Computed values

With MACE-MPA-0 (machine-learned potential), we obtain for Pb2Si2GeC3 (Fmm2, orthorhombic) (remark: doubtful: the cell and its end members may not have kept one structure) a ΔE_mix vs. P-4m2 PbSiGe2 and P-4m2 PbSiC2 of 75.86 meV per atom.